DFT results

Crystal  Symmetry  Theory  Correction by diffusion Monte Carlo to the cohesive energy [eV per atom]
Al2CS  I-42d  diffusion Monte Carlo on cohesion (with LDA's fixed nodes, against r2SCAN)  -0.01
BaSc2O4 (barium scandium oxide)  C2/c, #15  diffusion Monte Carlo on cohesion (with LDA's fixed nodes, against r2SCAN)  -0.12
Ba2P7Cl  P21/m  diffusion Monte Carlo on cohesion (with LDA's fixed nodes, against r2SCAN)  -0.04
ordered CaSe0.2S0.8  I4/mmm, #139  diffusion Monte Carlo on cohesion (with LDA's fixed nodes, against r2SCAN)  -0.14
Sr2TeF2  I4/mmm, #139  diffusion Monte Carlo on cohesion (with LDA's fixed nodes, against r2SCAN+rVV10)  -0.12
Mg3Al2Se6 (magnesium aluminum selenide)  R3, #146  diffusion Monte Carlo on cohesion (with LDA's fixed nodes, against r2SCAN)  0.03
rocksalt SrTe  Fm-3m, #225  diffusion Monte Carlo on cohesion (with LDA's fixed nodes, against r2SCAN)  0.03
Rb2Ba2O3 (rubidium barium oxide)  C2/m, #12  diffusion Monte Carlo on cohesion (with LDA's fixed nodes, against r2SCAN)  -0.13
BaTe2O6  Cmcm, #63  diffusion Monte Carlo on cohesion (with LDA's fixed nodes, against r2SCAN)  -0.26
orthorhombic Ba2SiO4  -  diffusion Monte Carlo on cohesion (with LDA's fixed nodes, against r2SCAN)  -0.09
monoclinic Al2SrO4  -  diffusion Monte Carlo on cohesion (with LDA's fixed nodes, against r2SCAN)  -0.06
Sr3Al2O6  C2/c  diffusion Monte Carlo on cohesion (with LDA's fixed nodes, against r2SCAN)  -0.04
B6As  R-3m  diffusion Monte Carlo on cohesion (with LDA's fixed nodes, against r2SCAN)  -0.11
Y2MgSe4 (yttrium magnesium selenide)  Fd-3m, #227  diffusion Monte Carlo on cohesion (with LDA's fixed nodes, against r2SCAN)  0.09
Rb3AlO3 (rubidium aluminum oxide)  C2/m, #12  diffusion Monte Carlo on cohesion (with LDA's fixed nodes, against r2SCAN)  -0.01
Ba3SiO5  I4/mcm, #140  diffusion Monte Carlo on cohesion (with LDA's fixed nodes, against r2SCAN+rVV10)  -0.24